Calculated properties

Task: estimate the r2SCAN+rVV10 result for Ac₄BCl₅ [Immm].
Answer: Ac–B nearest-neighbor distance 2.84 angstrom and Ac–Cl nearest-neighbor distance 3.00 angstrom

Q: What does r2SCAN give for Hf₂NbZn₆ [P6/mmm]?
A: The first-neighbor distance r(Zn–Zn) is 2.44 angstrom, the Nb–Zn nearest-neighbor distance is 2.88 angstrom and the Hf–Zn nearest-neighbor distance is 2.90 angstrom.

Q: What does r2SCAN give for HfWCr [Imma]?
A: The first-neighbor distance r(Cr–Cr) is 2.57 angstrom, the W–Cr nearest-neighbor distance is 2.60 angstrom and the Hf–Cr nearest-neighbor distance is 3.02 angstrom.

Q: What does r2SCAN give for MgTiPdZn [F4̄3m]?
A: The Mg–Pd nearest-neighbor distance is 2.73 angstrom, the Mg–Zn nearest-neighbor distance is 2.73 angstrom and the Ti–Pd nearest-neighbor distance is 2.73 angstrom.

Task: estimate the r2SCAN result for BaSF₆ [C2].
Answer: S–F nearest-neighbor distance 1.59 angstrom and Ba–F nearest-neighbor distance 2.56 angstrom

Q: What does r2SCAN give for CsCdAsO₄ [R3̄]?
A: The As–O nearest-neighbor distance is 1.67 angstrom, the Cd–O nearest-neighbor distance is 2.28 angstrom and the Cs–O nearest-neighbor distance is 3.07 angstrom.

Q: What does r2SCAN+rVV10 give for Tl₂AgVS₄ [C2/c]?
A: The V–S nearest-neighbor distance is 2.16 angstrom, the Ag–S nearest-neighbor distance is 2.52 angstrom and the Tl–S nearest-neighbor distance is 3.07 angstrom.

Q: What does r2SCAN give for GdCmS₃ [Pnma]?
A: The Gd–S nearest-neighbor distance is 2.76 angstrom and the shortest Cm–S bond length is 2.78 angstrom.